DFT results

[HSE06] TiTa2Nb3C3 (R3): density of states N(E) averaged over approximately EF ± 0.2 eV = 0.364 states/eV per atom
[r2SCAN] MoN2Ti2V (#44): unit-cell edge length a = 4.026 Å, unit-cell edge length b = 4.245 Å, cell parameter along the c axis = 8.344 Å, crystallographic density Dx = 6.304 g/cm3, mean NN distance = 2.002 Å, minimum distance from Ti to its nearest neighbors = 2.010 Å
[PBEsol] Mg5O6Zn (#38): frequency of the lowest Γ-point optical mode (negative values denote imaginary frequencies) = 76.80 cm⁻¹, lattice thermal conductivity at 300 K, averaged over x, y and z = 25.69 W m⁻¹ K⁻¹, κl,avg (300 K, no isotope scattering) = 26.58 W m⁻¹ K⁻¹
[LDA] ordered Cs0.5Rb2.5CO3F (#6): electron effective mass m* = 0.53 m0
[HSE06+D3] CuNCO (Cmcm): crystallographic density Dx = 3.323 g/cm3, mean NN distance = 1.381 Å, unit-cell edge length b = 10.08 Å, cell parameter along the c axis = 5.115 Å, mean Cu–neighbor distance (2 nearest neighbors) = 1.950 Å
[r2SCAN] SrZrSO6 (P312), +1.2% shear strain between [11-20] and [0001]: strain energy = 0.239 meV atom⁻¹, shear stress τ = 0.483 GPa
[ωB97X] O2SeY2 (#164): calculated min. direct gap = 7.895 eV
[N12] BiSb3Sc4Se4 (#107): formation energy per atom = -1.01 eV/atom
[MGGAC] Cd2S3SeSi (#1): electron effective mass m* = 0.28 m0
[r2SCAN] Na2PtS2 (Immm): crystallographic density Dx = 5.094 g/cm3, mean NN distance = 2.604 Å, unit-cell edge length a = 3.526 Å, unit-cell edge length b = 6.703 Å, cell parameter along the c axis = 8.419 Å, average nearest-neighbor distance at the 17-coordinate Na site = 3.390 Å
[r2SCAN] C4HfSnTi2 (#156): calculated min. direct gap = 1.137 eV
[PBEsol] defect zinc-blende P4Si3, +1.5% biaxial strain in the (110) plane: strain energy = 4.443 meV atom⁻¹, average in-plane normal stress (+ tensile, − compressive) = 2.587 GPa
[r2SCAN] ordered GaP0.8Sb0.2 (#44): calculated min. direct gap = 1.042 eV
[SG4] Si2TaTi (#38), on the lattice of ZrTiSi2: density of states N(E) averaged over approximately EF ± 0.2 eV = 0.649 states/eV per atom, avg. Fermi velocity vF = 3.749 10⁵ m/s, intraband plasma frequency ωp (isotropic average) = 4.357 eV, bulk resistivity × MFP, directional mean = 11.83 10⁻¹⁶ Ω m²
[SCAN+rVV10] CaINSr (#166) (remark: doubtful): harmonic mean of the directional hole effective masses = 3.410 m0
[AM05] Rb2CsNbSe4 (I-42m) (remark: doubtful: it includes the strain energy of another functional's geometry): formation energy per atom = -1.03 eV/atom
[r2SCAN] Al4P3As (Amm2): crystallographic density Dx = 2.711 g/cm3, mean NN distance = 2.382 Å, unit-cell edge length a = 3.910 Å, unit-cell edge length b = 7.818 Å, cell parameter along the c axis = 11.05 Å, average nearest-neighbor distance at the 4-coordinate Al site = 2.394 Å
[revTPSS] Al7Ba2Cu (#115): cell volume per atom = 22.4 Å^3/atom
[PBEsol] CsInSe (#63): GH = 8.32 GPa, Young's modulus (Voigt–Reuss–Hill average) = 22.13 GPa, Voigt-Reuss-Hill Poisson ratio ν_VRH = 0.329, longitudinal wave velocity of the polycrystalline aggregate = 2.527 km s⁻¹, shear sound speed (polycrystalline) = 1.276 km s⁻¹, Debye temperature from elastic constants = 129.7 K
[RPA@r²SCAN] IrKS2 (#156): formation energy per atom = -0.77 eV/atom
[PBEsol+DMFT] GaMn (#63), +1.2% shear strain between [100] and [010]: calculated band-gap energy = 0.00 eV
[HSE06+BSE] palmierite-type Ba3O8V2, -1.5% uniaxial strain along [1-100] (remark: doubtful: the result may have an error that comes from the set-up or the analysis): energy of the first bright exciton = 4.037 eV
[PET-MAD-S 1.6 (machine-learned potential)] V3W5 (#229) (remark: without LO-TO splitting): highest optical phonon frequency at Γ = 271 cm⁻¹
[PBEsol] As2CdSn (#115), +1.2% biaxial strain in the (001) plane: cell volume per atom = 28.3 Å^3/atom